First-principles data

ScTiGe (P4/nmm, tetragonal) was studied in PBEsol, where its average vacancy-set energy equals 2.45 eV.
Within r2SCAN, NiBe16Si16As32 (P1) is found to have a heat of formation of -0.27 eV per atom.
A (011)-oriented surface of GdMo₅O₈ (P2₁/c, monoclinic) was studied in r²SCAN+U, where its E_ads(H) on an anion equals -0.57 eV.
Ba₃Te₂O₉ (R3̄c, rhombohedral) was studied in HSE06, where its calculated band-gap energy equals 4.68 eV.
Within HSE06, TlCa₆La₆Ga₁₇O₆S₃₆ (P1, triclinic) is found to have a mean atomic volume of 22.2 Å³/atom.
Within r2SCAN, Sc₇Ta₈N₁₆ (R3̄m, rhombohedral) is found to have a mean atomic volume of 10.7 Å³/atom.
LaYO₃ (C2, monoclinic) was studied in HSE06, where its calculated band-gap energy equals 4.87 eV.
Within the study of doping limits (r²SCAN, against HSE06's band edges), K₄LiCuAs₂ (C2/m, monoclinic) is found to have an n-type Fermi-level pinning position below the conduction band edge of -0.21 eV.
Within r²SCAN+U, Ni₆Al₂O₉ (P3̄1m, trigonal) is found to have a bulk modulus K of 195 GPa.
A (11̄0)-oriented surface of FeGe₁₆Si₆O₄₄(PO₄) (P1, triclinic) was studied in r2SCAN (remark: may be polar), where its surface energy per unit area equals 1.29 J/m2.
Li2CdSnTe4 (Pmn21) was studied in r²SCAN+rVV10, where its G equals 10 GPa and its Young's modulus equals 28 GPa.
Within r²SCAN+U, Ni₅MnO₆ (P3̄m1, trigonal) is found to have a largest atomic magnetic moment of 4.18 μB, a magnetisation μ_0M of 0.00 T and an energy change from FM to the most stable non-FM ordering of -106 meV per magnetic atom.
The (100) surface of Mn5Ga2Al (I4/mmm) was studied in r2SCAN, where its work function φ equals 4.47 eV.
Within HSE06, HgGaO₂ (C2/m, monoclinic) is found to have a calculated band-gap energy of 0.17 eV.
A (001)-oriented surface of La₃CS₂ (I4/mmm, tetragonal) was studied in r²SCAN+rVV10, where its surface energy per unit area equals 0.51 J/m2.
Li₂CaMgAl₂N₄ (P1, triclinic) was studied in r2SCAN, where its G equals 80 GPa and its Young's modulus equals 197 GPa.
Within r²SCAN+rVV10, Al16O23 (C2) is found to have a hole self-trapping energy of 1.49 eV and a position of the hole polaron level relative to the valence band edge of 2.94 eV.
KPtGa6 (P4/mmm) was studied in PBEsol, where its bulk modulus K equals 64 GPa.
Sr2NiO4 (I4/mmm) was studied in r2SCAN, where its G equals 48 GPa and its Young's modulus equals 129 GPa.
Within r2SCAN, Hf2GeSb (Cmcm) is found to have an area-weighted mean surface energy from the Wulff construction of 0.52 J/m2, a fractional area of the dominant set of symmetry-equivalent faces on the Wulff polyhedron of 60 %, a flatness of the crystal's equilibrium form of 3.14, an elongation of the Wulff shape of 1.01, a sphericity of the equilibrium crystal shape of 0.70 and a formation energy of a 5-nanometer particle of -0.489 eV per atom.
Within r2SCAN, a (101̄1)-oriented surface of Pt₅In₃ (R3m, rhombohedral) is found to have a surface energy per unit area of 1.23 J/m2.
Within r2SCAN, CoSc10AlTa2Nb10O48 (P1) (element: O) is found to have a formation energy of a surface O vacancy of 1.37 eV.
ZrGaAl₂ (I4/mmm, tetragonal) was studied in RPA on RPBE's orbitals, for r²SCAN's lowest face, where its surface energy γ (RPA) equals 1.65 J/m2.
A (520)-oriented surface of SrPdSi (P2₁3, cubic) was studied in r2SCAN, where its surface energy per unit area equals 1.09 J/m2.